Calculated properties

PBEsol run on amorphous InGaZnO4 with 6.9 OH/nm², band of the O-H stretch of hydrogen-bonded OH bonded to Ga and In (one mode per cell) at the reacting site before the step O-H* + HfCl4 → O-HfCl3* + HCl, cell covering 1.2 square nanometres (remark: not checked against measurements; one small patch, and a learned potential made the glass; rough, from few k-points) finished: IR intensity per cell summed over both in-plane directions = 2200 km/mol
HSE06 on r2SCAN geometries run on Ga-Zn-O in the amorphous phase (Ga:Zn at. ratio 5:1), Zn atom (bonded to 4 O at 1.95 to 2.02 Å), melt-quench model no. 6, without defects (remark: such values missed their lab check; a learned potential made the glass) finished: ⁶⁷Zn quadrupolar coupling constant C_Q = -10.1 MHz
r2SCAN+rVV10 run on borophosphosilicate glass with three B and two P to 14 Si (modelled as Si28B6P4O75), reaction Si-O + HCl → Si-Cl + H-O of one molecule with one Si-O bond, at one 1.61 Å bond picked as typical, with the attacked Si bonded to 4 O, and the leaving O to 2 Si at an angle of 147° to the bond, before the molecule comes (remark: the glass is a bond-switching model) finished: Bader effective charge of the Si being attacked = 3.27 e, Bader charge q(O) of the leaving atom = -1.64 e
HSE06 run on hexagonal La2O3 (space group P-3m1), defect pair of nitrogen on the oxygen site and aluminum on the lanthanum site, charge +2, spin 1/2, on the O site with 4 La at a mean 2.39 Å, about C1 symmetry, nucleus: La with 7 O at 2.33 to 2.82 Å and 1 N at 2.88 Å, 2.88 Å from the atom with the most spin (remark: the isotropic part lacks core polarization) finished: isotropic hyperfine constant a_iso of ¹³⁹La = -17.1 MHz, lanthanum-139 axial hyperfine parameter b (with A∥ = a + 2b) = 4.26 MHz